DFT results

[r2SCAN] Ca2Zn2SeS3 (C2, no. 5): crystal density = 3.470 g/cm3, mean nearest-neighbour (NN) spacing = 2.451 Å, cell length a = 10.55 Å, unit-cell edge length b = 6.625 Å, c = 6.582 Å, conventional unit cell angle β = 126.6 °
[r2SCAN] Ba2CdTe2F2 (P-4m2): me* = 0.29 m0
[r2SCAN] MgCdZn3Se5 (R3m, no. 160): me* = 0.14 m0
[r2SCAN] GaB2N2P (I-4m2, no. 119): C13 = 133.1 GPa, C33 = 427.6 GPa, C44 = 196.6 GPa, Poisson's ratio νH in the Hill approximation = 0.189, Vickers hardness (empirical model) = 25.63 GPa, speed of sound (longitudinal, polycrystalline) = 10.13 km/s
[PBEsol] La2Au (P-3m1, no. 164): ρλ perpendicular to the c-axis = 17.45 10⁻¹⁶ Ω m², ρ0λ along c = 12.28 10⁻¹⁶ Ω m², Poisson's ratio νH in the Hill approximation = 0.320, speed of sound (longitudinal, polycrystalline) = 2.409 km/s, aggregate shear-wave velocity VS = 1.239 km/s, elastic-constant Debye temperature TD = 132.0 K
[HSE06] CaMo2O4 (I41/amd, no. 141), uniaxially strained by +1.2% along [100]: total magnetic moment per atom = 0.00 μB/atom
[PBEsol] Ti2Pt2InSb (I-42d): C13 = 117.3 GPa, C33 = 207.7 GPa, C44 = 64.99 GPa, Poisson's ratio νH in the Hill approximation = 0.330, speed of sound (longitudinal, polycrystalline) = 4.662 km/s, aggregate shear-wave velocity VS = 2.347 km/s
[rev-vdW-DF2] LaIrZn (P-6m2, no. 187), uniaxially strained by +0.8% along [1-100]: DOS within ~0.2 eV of EF = 0.495 states/eV per atom, mean magnitude of the group velocity on the Fermi surface = 4.165 10⁵ m/s, strain energy Es = 0.098 meV per atom, uniaxial tensile stress (negative in compression) = 0.109 GPa
[PBEsol] Cs3AuSeS (R3c, no. 161): lowest Γ-point phonon frequency excluding acoustic modes (imaginary reported as negative) = 38.07 1/cm, ⟨ε∞⟩ = 3.858, long-wavelength refractive index n∞ averaged over polarisation directions = 1.964, refractive index difference ne − no = 0.274
[HSE06] BaSr3Sn2Te6 (Cm, no. 8) (remark: doubtful: it includes the strain energy of another functional's geometry): alloy formation enthalpy from the P-3m1 parent compounds Ba2SnTe3 and Sr2SnTe3 = 2.701 meV per atom
[mBEEF] HgHfO3 (R-3c, no. 167): me* = 0.40 m0
[PBEsol] HgAl2PbBr4 (C2/m, no. 12) (remark: without LO-TO splitting): highest phonon wavenumber at q = 0 (without LO–TO splitting) = 278 1/cm